Calculations on ZrRh3Si2 in C2/m with DFT-r2SCAN yield a reflectance at 450 nm of 49 %, a reflectance at 550 nm of 53 %, a reflectance at 633 nm of 54 % and a reflectance at 650 nm of 54 %.
With DFT-r2SCAN, we obtain for tetragonal ScNi$_{2}$Rh intermetallic in P4/mmm, #123 a reflectance at 450 nm of 59 %, a reflectance at 550 nm of 55 %, a reflectance at 633 nm of 54 % and a reflectance at 650 nm of 53 %.
With r2SCAN+rVV10, we obtain for CuSbTe3 in P21/m a reflectance at 450 nm of 52 %, a reflectance at 550 nm of 54 %, a reflectance at 633 nm of 52 % and a reflectance at 650 nm of 52 %.
Calculations on tetragonal BaAuZnGa$_{2}$ intermetallic in I-4m2, #119 with DFT-r2SCAN yield a reflectance at 450 nm of 48 %, a reflectance at 550 nm of 63 %, a reflectance at 633 nm of 57 % and a reflectance at 650 nm of 56 %.
Calculations on MgNb2Co2 in P4/mbm with DFT-r2SCAN yield a reflectance at 450 nm of 57 %, a reflectance at 550 nm of 56 %, a reflectance at 633 nm of 55 % and a reflectance at 650 nm of 56 %.
Calculations on orthorhombic strontium gold germanide (SrAu$_{5}$Ge$_{2}$) in Immm, #71 with DFT-r2SCAN yield a reflectance at 450 nm of 48 %, a reflectance at 550 nm of 59 %, a reflectance at 633 nm of 59 % and a reflectance at 650 nm of 58 %.
Calculations on TiTaMo6 in P4/mmm with DFT-r2SCAN yield a reflectance at 450 nm of 59 %, a reflectance at 550 nm of 58 %, a reflectance at 633 nm of 60 % and a reflectance at 650 nm of 61 %.
With DFT-r2SCAN, we obtain for tetragonal Sc$_{4}$Ru$_{3}$Al intermetallic in P4/mmm, #123 a reflectance at 450 nm of 44 %, a reflectance at 550 nm of 48 %, a reflectance at 633 nm of 49 % and a reflectance at 650 nm of 50 %.
Calculations on orthorhombic niobium nitride (Nb$_{2}$N$_{3}$) in Pnma, #62 with DFT-r2SCAN yield a reflectance at 450 nm of 40 %, a reflectance at 550 nm of 39 %, a reflectance at 633 nm of 38 % and a reflectance at 650 nm of 38 %.
Calculations on monoclinic Rh$_{2}$In$_{5}$ intermetallic in C2/m, #12 with DFT-r2SCAN yield a reflectance at 450 nm of 51 %, a reflectance at 550 nm of 54 %, a reflectance at 633 nm of 57 % and a reflectance at 650 nm of 58 %.
Calculations on orthorhombic YPdGa$_{3}$ intermetallic in Pnma, #62 with DFT-r2SCAN yield a reflectance at 450 nm of 54 %, a reflectance at 550 nm of 54 %, a reflectance at 633 nm of 54 % and a reflectance at 650 nm of 53 %.
With DFT-r2SCAN, we obtain for Ta5W4 in I4/mmm a reflectance at 450 nm of 50 %, a reflectance at 550 nm of 52 %, a reflectance at 633 nm of 54 % and a reflectance at 650 nm of 54 %.